Crystal & Symmetry & System & Method & Remark & Result \\
\hline
MgZn$_{2}$S$_{2}$Se & P3m1 & - & GGA-PBEsol & - & single-crystal elastic constant C13 41.54 GPa; single-crystal elastic constant C33 118.0 GPa; single-crystal elastic constant C44 18.93 GPa; ν$_{H}$ 0.335; speed of sound (longitudinal, polycrystalline) 5.062 km/s; polycrystalline shear wave velocity 2.519 km/s \\
FeCo & Pm$\bar{3}$m & cell parameters taken from TiCo & GGA-PBE & doubtful & electronic DOS in a window of about ±0.2 eV centered on the Fermi energy 0.617 states/eV per atom; average Fermi velocity 3.745 10⁵ m/s; near-E$_{F}$ spin polarization -50.08 % \\
HfTiSe4 & - & sheet, +0.75% biaxial strain in its plane & GGA-PBE & - & energy difference ΔE with respect to the unstrained lattice 0.715 meV/atom; mean in-plane stress (σ$_{xx}$ + σ$_{yy}$)/2 (negative in compression) 0.545 N/m \\
ordered Sn$_{0.5}$Ge$_{0.5}$ & F$\bar{4}$3m & - & GGA-PBEsol & - & volume per atom 28.5 A^3/atom \\
Ni$_{3}$Sb & P6$_{3}$/mmc & - & GGA-PBEsol & - & unit-cell parameter a 5.222 Å; c-axis lattice parameter 4.212 Å; mass density 9.946 g cm⁻³; mean nearest-neighbour distance 2.559 Å; shortest bond length from Ni to its first coordination sphere 2.541 Å; longest center-to-vertex distance in the Ni coordination polyhedron 2.680 Å \\
InGa$_{2}$Sb$_{3}$ & R3 & - & r²SCANh & - & calculated energy gap 0.44 eV \\
HfCrSb$_{2}$ & P$\bar{3}$m1 & -1% isotropic strain within the (0001) plane & LDA & - & net magnetization 0.00 μB/atom \\
Fe$_{4}$Co$_{3}$Ni & Pmm2 & +1% isotropic strain within the (010) plane & SevenNet-l3i5 (machine-learned potential) & - & volume per atom 11.3 A^3/atom \\